HISS run on PbSnS2 (10-10) (space group P-3m1), 8.3 Å film (remark: doubtful: it includes the strain energy of another functional's geometry) finished: surface energy = 0.27 J/m²
HSE03 run on Ta3Nb3Pt2 (10-10) (space group R32), 6.3 Å film (remark: doubtful: it includes the strain energy of another functional's geometry) finished: surface energy = 2.75 J/m²
BLYP+D3 run on Al5P4Sb (100) (space group I-4), 13.3 Å film (remark: doubtful: it includes the strain energy of another functional's geometry) finished: surface energy = 1.61 J/m²
PET-OMAD-S (machine-learned potential) run on RbNaSe (100) (space group P4/nmm), 9.6 Å film finished: surface energy = 0.34 J/m²